Calculated properties

When an isolated sheet of indium(II) sulfide (2L, parallel orientation, S eclipsing S) is calculated with BLYP, the electron affinity is 4.46 eV.

When an isolated sheet of BiSbSTe2 (2L, parallel, top-layer Te over bottom-layer Sb) is calculated with r2SCAN+rVV10 (remark: doubtful), the electron affinity is 5.50 eV.